{"compound": "gas-phase dissociative electron attachment e⁻ + Si(OMe)2(OEt) → Si(OMe)(OEt) + OCH3⁻", "method": "CCSD(T)//ωB97X-D3(BJ)", "remark": "not checked against measurements", "thermochemical threshold Eth(0 K) [eV]": 1.31}
{"compound": "reaction in which HF cleaves the B–O bond of the borosilicate glass model fragment B(OH)2-OSi(OH)3 in an aqueous medium", "system": "6 additional explicit water molecules, 1 M etchant, associative mechanism", "method": "ωB97M-V/SMD//B3LYP-D4", "remark": "this method missed its lab check", "free energy of the pre-reaction complex with respect to the isolated reactants at 25 °C [kJ/mol]": 9.5, "ΔG‡(TS1) vs. separated reactants (B–F formation + H transfer, 25 °C) [kJ/mol]": 40.0, "Gibbs free energy of the first intermediate (adduct) relative to the separated reactants at 25 °C [kJ/mol]": 11.5, "Gibbs free energy change from the isolated reactants to the second transition state (hydrogen transfer) at 25 °C [kJ/mol]": 29.4, "ΔG of the second intermediate vs. separated reactants (adduct, 25 °C) [kJ/mol]": 23.9, "G_rel of the 3rd TS (B-O bond-breaking step, T = 25 °C, zero at isolated reactants) [kJ/mol]": 32.7}
{"compound": "o-HfO2", "space_group": "Pca21", "system": "scandium–silicon defect pair (ScHf–SiHf), charge -1, C1 symmetry, local vibrational mode: the 2nd highest of 2, mainly a stretch of O-Si", "method": "r²SCAN", "remark": "its lab check passed, but had no case like this; the structure may be metastable in r2SCAN; may lie within the host's longitudinal optical band", "mode frequency (harmonic) [cm^-1]": 829, "harmonic vibrational frequency with silicon-30 substituted for the defect's silicon-28 atom [cm^-1]": 826, "ω_harm (¹⁶O→¹⁸O, one O at 1.67 Å from defect Si) [cm^-1]": 802}
{"compound": "Sn replacing Si near the interface of a SiO2 overlayer on Si3N4", "system": "1.2 Å into the amorphous SiO2 from interface 2, at a site bonded to 1 N + 3 O, Fermi level at the VBM of amorphous Si3N4, against grey Sn and Si", "method": "HSE", "remark": "one site in one model; a hybrid's energy for a metal is a doubtful reference; not checked against measurements", "formation energy, charge state 0 [eV]": 4.43, "formation energy, charge state -1 [eV]": 7.03, "formation energy, charge state -2 [eV]": 9.86}
{"compound": "β-Si3N4", "system": "silicon–silicon defect pair (SiN–SiN), charge -1, spin 1/2, on the N site with 3 Si at a mean 1.73 Å and the N site with 3 Si at a mean 1.73 Å, about C1 symmetry, nucleus: Si with 3 N at 1.75 to 1.81 Å and 1 Si at 2.17 Å, with the most spin", "method": "PBEsol on HSE06 geometries", "remark": "this charge is never the stable one", "spin density integrated over the atom's Voronoi cell [electrons]": 0.220}
{"compound": "a shorted capacitor of polar (Pca21) HfO2 (111) between Ru(0001) electrodes", "system": "6 cation planes thick, hcp Ru strained to fit the film, abrupt single-domain model, polarization counted from cubic fluorite, with 1/2 O added for each outermost cation at its top interface, polarized away from the top interface", "method": "RPBE on r2SCAN+rVV10 geometries", "remark": "the same calculation in HSE06 missed its lab check", "EC − EF at the interface that the polarisation points away from [eV]": 2.48, "electron barrier Φe at the interface with positive bound polarization charge [eV]": 2.17, "Φp (P pointing away from the interface) [eV]": 2.04, "EF − EV at the interface that the polarisation points towards [eV]": 2.35}
{"compound": "amorphous form of Ga2O3", "system": "O atom (bonded to 3 Ga; 2.66 Å from the defect) at an O vacancy holding two H (charge +2; as one H on metal and a hydroxyl; the missing O was bonded to 3 Ga; nearest metals Ga at 1.8 Å, Ga at 1.9 Å, Ga at 2.3 Å, Ga at 3.0 Å and Ga at 3.7 Å)", "method": "r²SCAN", "remark": "such values missed their lab check; a learned potential made the glass", "¹⁷O quadrupole coupling constant (C_Q) [MHz]": 5.74, "ηQ": 0.64}
{"compound": "O interstitial at the SiO2/Si0.75Ge0.25(001) interface (Si0.75Ge0.25 strained to Si)", "system": "1.8 Å deep in Si0.75Ge0.25 from interface 1, bonded to 2 Si in the 0 charge state and to 2 Si in the -2 state", "method": "HISS", "remark": "one site in one model; one charge is only metastable; its rebonding leaves an atom further out short of a bond; the defect moves or rebonds away from this site; its depth differs with its charge; the same calculation in HSE06 missed its lab check", "Fermi level position above the Si0.75Ge0.25 VBM where the stable charge state changes between 0 and -1 [eV]": 4.26}
{"compound": "clean AlN(10-10) slab", "system": "reaction NH2N(CH3)2(g) → NH2* + N(CH3)2* (dissociative adsorption; NH2 goes to the N atom and N(CH3)2 to the Al atom) at two top atoms that face each other across a trough (bare Al and bare N), computational cell spanning 1.23 nm^2", "method": "transition-state theory on HSE06-D3(BJ)//r2SCAN+rVV10", "remark": "r2SCAN+rVV10 missed its lab check on barriers", "base-10 logarithm of the forward reaction rate (s⁻¹ per vacant site) for the gaseous reactant at 1 Torr and 1100 °C": 1.1, "base-10 logarithm of the forward reaction rate (s⁻¹ per vacant site) for the gaseous reactant at 1 Torr and 1350 °C": 1.3, "base-10 logarithm of the forward reaction rate (s⁻¹ per vacant site) for the gaseous reactant at 1 Torr and 1600 °C": 1.5, "common logarithm of the rate coefficient in s⁻¹ for reaction from the adsorbed state at T = 1100 °C": 4.4, "common logarithm of the rate coefficient in s⁻¹ for reaction from the adsorbed state at T = 1350 °C": 6.1, "common logarithm of the rate coefficient in s⁻¹ for reaction from the adsorbed state at T = 1600 °C": 7.3}
{"compound": "bare α-Al2O3(0001)", "system": "reaction SiH2(NEt2)2 → SiH2(NEt2)* + NEt2* (dissociative adsorption), computational cell spanning 1.37 nm^2", "method": "r2SCAN+rVV10", "remark": "charges from the smooth valence density", "Q_Bader (gas-derived atoms, adsorbed products) [e]": 0.04}
{"compound": "Pd2Si", "space_group": "P-62m", "system": "Zn migration by the vacancy mechanism, on Pd's site, paired with a vacancy of Pd, rich limits set by the pure elements or spontaneous vacancies, ignoring other compounds", "method": "optB86b-vdW on r2SCAN geometries", "remark": "the same calculation in r2SCAN missed its lab check; diffusion in real samples may be far faster", "Ea for diffusion, equilibrium cv, Pd-rich [eV]": 2.68, "Ea for diffusion, equilibrium cv, Si-rich [eV]": 1.67}
{"compound": "hexagonal La2O3", "space_group": "P-3m1", "system": "germanium–germanium defect pair (GeLa–GeLa), charge -1, spin 1/2, about C1 symmetry, nucleus: Ge with 3 O at 1.93 to 1.97 Å, part of the defect, 4.18 Å from the atom with the most spin", "method": "HSE", "remark": "this charge is never the stable one", "⁷³Ge quadrupolar coupling constant [MHz]": 67.0, "quadrupolar asymmetry parameter ηQ": 0.58, "spin density integrated over the atom's Voronoi cell [electrons]": 0.000}
{"compound": "reaction Hf(CH3O)(MeCp)2(CH3)(NH2)* → Hf(CH3O)(MeCp)2(NH2)* + CH3* on Hf/N-terminated HfN(100)", "method": "harmonic transition-state theory on r2SCAN+rVV10//rev-vdW-DF2", "remark": "the same calculation in rev-vdW-DF2 missed its lab check on barriers; only an estimate, as no saddle converged", "lg(k_fwd/s⁻¹) at 200 °C": 2.7, "lg(k_fwd/s⁻¹) at 300 °C": 4.5, "lg(k_fwd/s⁻¹) at 400 °C": 5.8, "common logarithm of the rate constant of the back reaction in s⁻¹ per site, at 300 °C and unit coverages": -7.0}
{"compound": "the transition state of the gas-phase silylation Rh(Me-amd)(CO)2 + SiH4 → Rh(SiH3)(CO)2 + HMe-amd", "system": "singlet path; HMe-amd: N,N'-dimethylacetamidine, Me-amd: N,N'-dimethylacetamidinate", "method": "ωB97X-D3(BJ)", "r(H–N) for the bond being formed [Å]": 1.66, "MBO(H···N) for the bond being formed": 0.17}
{"compound": "phosphosilicate glass (PSG) with P:Si = 1:8 (Si32P4O74 model)", "system": "reaction P-O + HBr → P-Br + H-O of one molecule with one P-O bond, for one 1.6 Å P–O bond chosen for its low-energy transition state, attacked P coordinated by 4 O, leaving O by 2 P, P–O–P angle 133°", "method": "PBE0-D3(BJ) on r2SCAN+rVV10 geometries", "remark": "the glass is a bond-switching model", "calculated Γ-point band gap of the cell before the molecule is introduced [eV]": 7.79, "calculated Eg (supercell, Γ, pre-reaction complex) [eV]": 6.32, "calculated Γ-point band gap of the product supercell [eV]": 7.18}
{"compound": "Hf0.5Zr0.5O2 on Si(001) with an interfacial SiO2 layer", "system": "Hf atom (bonded to 6 O at 1.97 to 2.41 Å; 4.3 Å from the defect's centre; 0.7 Å into the amorphous SiO2 from the SiO2/Hf0.5Zr0.5O2 interface nearest the channel's lower face) at interstitial H (charge +1; 2.8 Å into the amorphous SiO2 from the SiO2/Hf0.5Zr0.5O2 interface nearest the channel's lower face) in a stack", "method": "HSE06 ΔSCF", "remark": "atoms' shifts narrowly missed their lab check; one small model of the interface; a final state kept from drawing electrons into an empty level; the frozen core made Hf's shifts 21% too large in test molecules; includes this model's interface dipole", "ΔBE(Hf 4f) vs. the interior mean of defect-free amorphous Hf0.5Zr0.5O2 [eV]": 0.98}